{"formula": "Zr7P4O8", "sg": "P-1", "xc": "SevenNet-l3i5 (machine-learned potential)", "shear modulus (Hill average) [GPa]": 42.61, "Young's modulus (Hill average) [GPa]": 113.6, "Poisson's ratio (Hill average)": 0.333, "longitudinal speed of sound in a polycrystal [km/s]": 5.967, "transverse speed of sound in a polycrystal [km/s]": 2.987, "elastic Debye temperature [K]": 393.4}